DFT results

When GeHfO4 [F-43m, no. 216] is calculated with DFT-PBEsol, the wavenumber of the lowest-lying optical phonon at the Brillouin zone centre (negative if imaginary) is 37.89 cm-1, the direction-averaged optical dielectric constant is 2.298, the long-wavelength index of refraction (isotropic average) is 1.516 and the ne − no is 0.000.
We ran PET-OMat-S (machine-learned potential) on CoRuSi2 [P4mm] and found that its wavenumber of the lowest-lying optical phonon at the Brillouin zone centre (negative if imaginary) is 148.5 cm-1.
We ran revPBE on CdZnO2 [P3m1] (on the lattice of MgZnO2) and found that its wavenumber of the lowest-lying optical phonon at the Brillouin zone centre (negative if imaginary) is 37.28 cm-1.
We ran PET-OMAD-S+D3(BJ) (machine-learned potential) on InAl3As2N2 [C2, no. 5] and found that its wavenumber of the lowest-lying optical phonon at the Brillouin zone centre (negative if imaginary) is 98.02 cm-1.
We ran PET-MAD-S 1.6 (machine-learned potential) on Ti3V2CN4 [R3m, no. 160] and found that its wavenumber of the lowest-lying optical phonon at the Brillouin zone centre (negative if imaginary) is 129.7 cm-1.
When rock-salt hafnium carbide (+1% (001) biaxial strain) is calculated with SevenNet-0 (machine-learned potential), the wavenumber of the lowest-lying optical phonon at the Brillouin zone centre (negative if imaginary) is 316.7 cm-1.
We ran DFT-PBEsol on SiSn [Pmma, no. 51] (-1.6% (001) biaxial strain) (remark: doubtful) and found that its wavenumber of the lowest-lying optical phonon at the Brillouin zone centre (negative if imaginary) is 31.95 cm-1.
We ran GFN1-xTB (tight binding) on Pb3ZnTe4 [R-3m] and found that its wavenumber of the lowest-lying optical phonon at the Brillouin zone centre (negative if imaginary) is 53.90 cm-1.
When rock-salt BaS [Fm-3m] (+0.5% biaxial strain in the (001) plane) is calculated with DFT-PBEsol, the wavenumber of the lowest-lying optical phonon at the Brillouin zone centre (negative if imaginary) is 141.0 cm-1 and the direction-averaged optical dielectric constant is 5.040. Experiment gives unstrained BaS (rock-salt, Fm-3m) an electronic permittivity of 4.64.
When Sc8InGaAl2N12 [P-1] (-4.5% biaxial strain in the (001) plane, other dimensions held) is calculated with DFT-r2SCAN, the wavenumber of the lowest-lying optical phonon at the Brillouin zone centre (negative if imaginary) is 156.8 cm-1.
We ran MEAM (force field) on titanium aluminide [P-6m2, no. 187] (+1% (0001) biaxial strain) and found that its wavenumber of the lowest-lying optical phonon at the Brillouin zone centre (negative if imaginary) is 235.3 cm-1.
When SrCaF4 [P4/nmm, no. 129] is calculated with PET-MAD-S 1.6 (machine-learned potential), the wavenumber of the lowest-lying optical phonon at the Brillouin zone centre (negative if imaginary) is 82.47 cm-1.
We ran rev-vdW-DF2 on molybdenum monoarsenide [I41md, no. 109] and found that its wavenumber of the lowest-lying optical phonon at the Brillouin zone centre (negative if imaginary) is 119.8 cm-1.
We ran DFT-PBEsol on α-lithium metaborate (at 2 GPa) and found that its wavenumber of the lowest-lying optical phonon at the Brillouin zone centre (negative if imaginary) is 124.3 cm-1, its direction-averaged optical dielectric constant is 2.751 and its long-wavelength index of refraction (isotropic average) is 1.659.
When titanium orthosilicate [C2, no. 5] is calculated with rigid-ion Morse (force field), the wavenumber of the lowest-lying optical phonon at the Brillouin zone centre (negative if imaginary) is 54.81 cm-1.
When GeSiO4 [Cmmm] (+2% biaxial strain in the (100) plane, other dimensions held) is calculated with DFT-PBEsol, the wavenumber of the lowest-lying optical phonon at the Brillouin zone centre (negative if imaginary) is 193.6 cm-1 and the direction-averaged optical dielectric constant is 4.049.
We ran SevenNet-0 (machine-learned potential) on LaTaO4 [Pmn21] and found that its wavenumber of the lowest-lying optical phonon at the Brillouin zone centre (negative if imaginary) is -45.99 cm-1.
When cubic barium titanate [Pm-3m, no. 221] (-1.6% (001) biaxial strain) is calculated with rigid-ion Morse (force field), the wavenumber of the lowest-lying optical phonon at the Brillouin zone centre (negative if imaginary) is 194.6 cm-1.
We ran DFT-PBE on LaBiGa2O6 [R3] and found that its wavenumber of the lowest-lying optical phonon at the Brillouin zone centre (negative if imaginary) is 90.54 cm-1, its direction-averaged optical dielectric constant is 5.645, its long-wavelength index of refraction (isotropic average) is 2.376 and its ne − no is -0.078.
When Ti3HfCAs3 [R3m, no. 160] is calculated with PET-MAD-S 1.6 (machine-learned potential), the wavenumber of the lowest-lying optical phonon at the Brillouin zone centre (negative if imaginary) is 86.80 cm-1.
When rutile (titanium dioxide) is calculated with PET-OMat-S (machine-learned potential), the wavenumber of the lowest-lying optical phonon at the Brillouin zone centre (negative if imaginary) is -117.7 cm-1.
When BaCa2PbO [P4/mmm, no. 123] (-0.5% (100) biaxial strain) is calculated with DFT-PBE, the wavenumber of the lowest-lying optical phonon at the Brillouin zone centre (negative if imaginary) is 45.13 cm-1.
We ran DFT (LDA) on LiSi2N3 [Cmc21, no. 36] ([100]–[001] shear strain: +3.38%) and found that its wavenumber of the lowest-lying optical phonon at the Brillouin zone centre (negative if imaginary) is 255.8 cm-1, its direction-averaged optical dielectric constant is 4.303 and its long-wavelength index of refraction (isotropic average) is 2.074.
When Ge3Si5 [P3m1, no. 156] (-1% (0001) biaxial strain) is calculated with PET-MAD-S 1.6 (machine-learned potential), the wavenumber of the lowest-lying optical phonon at the Brillouin zone centre (negative if imaginary) is 68.23 cm-1.